DFT results

The band of the O-H stretch of OH bonded to Si (one mode per cell) at the reacting site after the step O-H* + SiMe3Cl → O-SiMe2Cl* + CH4 on (101)-oriented alpha-cristobalite SiO2 with 4.9 Q3 Si-OH surface sites per nm² (1.6 nm² per periodic cell) was studied in r²SCAN+rVV10 (remark: not checked against measurements; the product may have lower forms), where its IR intensity per cell with the field normal to the surface equals 11 km/mol.
The band of the bend of GeH bonded to two Si (mixed with the bend of H bonded to Ge and Si; the higher in wavenumber of 2 such; one mode per cell) at the reacting site after the step H* + H* → H2(g) (with both atoms from the first of two neighbouring top atoms that aren't dimerised (SiH-H and GeH-H); each site atom also has an outer H) on Si(001)-(2×1) surface covered with adsorbed hydrogen (2.4 nm² per periodic cell) was studied in r²SCAN+rVV10 (remark: not checked against measurements; this method's intensities are noisy on Si and Ge, and weak ones by twofold or more; the product may have lower forms), where its IR intensity per cell with the field normal to the surface equals 0.1 km/mol.
Within r²SCAN+rVV10, the band of the rock of CH3 bonded to N (the highest in wavenumber of 3 such; 3 modes per cell) at the reacting site after the step N-H* + Hf(NMe2)4 → N-Hf(NMe2)3* + HNMe2 on β-Si3N4(0001) functionalized with NH2 at 6.0/nm² and NH at 6.0/nm² (1.5 nm² per periodic cell) (remark: not checked against measurements; the product may have lower forms) is found to have an IR intensity per cell with the field normal to the surface of 14 km/mol.
The band of the scissor of OH2 bonded to Hf (3 modes per cell) on hydroxyl-terminated monoclinic HfO2(-111) with 2.3 terminal and 2.3 bridged OH per nm² plus 2.3 coadsorbed H2O per nm² (1.3 nm² per periodic cell) was studied in rev-vdW-DF2 (remark: not checked against measurements), where its IR intensity per cell with the field normal to the surface equals 14 km/mol.